Simulation summary

According to PBEsol+D3, indium gallium sulfide (InGaS3) in Cmc2_1, no. 36 (+2.4% biaxial strain in the (010) plane) has an electron effective mass m* of 0.18 m_e.
At the r2SCAN level, lead tin selenide (PbSn4Se5) in C2/m, no. 12 (-1.2% biaxial strain in the (001) plane) shows a length of lattice vector a of 14.02 Å, a b of 4.227 Å, a c-axis lattice parameter of 10.58 Å, a crystal density of 6.559 g/cm3, an average nearest-neighbor distance of 2.991 Å and a min. Pb–1NN distance of 3.051 Å.
At the r²SCAN+rVV10 level, scandium(III) selenide (Sc2Se3) in Pnma, no. 62 shows a formation energy from the elements of -1.87 eV atom⁻¹.
At the LDA level, C10H8N2 in P21/c (at 3 GPa) shows a directionally averaged hole effective mass (harmonic mean) of 2.716 m_e.
At the r2SCAN level, Sc6GeTe4S in C2/m, no. 12 shows an electronic density of states near the Fermi level (within about 0.4 eV) of 0.546 states/eV per atom.
At the PET-MAD-S 1.6 (machine-learned potential) level, titanium platinum silicide (TiPtSi2) in Pmmm, no. 47 (remark: doubtful: it relaxed to a cell whose proportions differ from the given one's by over 8%) shows an atomic volume of 14.0 Å³ per atom.
According to HSE06, intermetallic Fe3Cu5 in P2/m, no. 10 (at 4 GPa) has a net spin moment of 0.00 Bohr magnetons per atom.
At the r2SCAN level, HfWCSi in R3m, no. 160 shows an atomic volume of 14.2 Å³ per atom.
According to HSE06, palladium iron chloride (PdFeCl4) in I-4, no. 82 (spins up-up-down-down) has a net spin moment of 0.00 Bohr magnetons per atom.
According to PBE+U, Cs2Fe3ZrF12 in C2/m has a largest local spin magnetic moment μ_spin of 3.780 Bohr magnetons.
At the v2-sregTM level, Zr2Fe2GeSb in I-42d, no. 122 (spins alternating (001) planes) shows a net spin moment of 0.00 Bohr magnetons per atom.
According to r2SCAN, DyCu2Pb in Fm-3m has a formation energy from the elements of -0.12 eV atom⁻¹.
At the PBEsol level, zirconium niobium carbide (Zr3Nb2C4) in C2/m, no. 12 shows an atomic volume of 13.4 Å³ per atom.
At the PBEsol level, intermetallic Nb5WCr4 in P4/mmm, no. 123 shows an electronic density of states near the Fermi level (within about 0.2 eV) of 0.870 states/eV per atom, a Voigt–Reuss–Hill shear modulus of 65.82 GPa, an isotropic Young's modulus in the Voigt–Reuss–Hill (VRH) scheme of 179.9 GPa, a C11 of 379.7 GPa, a C12 of 147.4 GPa and a C13 of 147.9 GPa.
According to r2SCAN, TaNbSi3C5 in P3m1, no. 156 (+1% uniaxial strain along [1-100]) has an electronic density of states near the Fermi level (within about 0.2 eV) of 0.303 states/eV per atom, a strain energy per atom of 1.313 meV/atom and a uniaxial stress (+ tensile, − compressive) of 3.668 GPa.
According to PBEsol, lanthanum lutetium antimonide (LaLuSb2) in P4/mmm, no. 123 has a C33 of 154.3 GPa, a C44 of 20.60 GPa, a Poisson's ratio (Voigt–Reuss–Hill average) of 0.262, a v_L (polycrystal) of 3.742 km/s, an isotropic aggregate V_S of 2.125 km/s and an elastic Debye temperature θ_D of 225.2 K.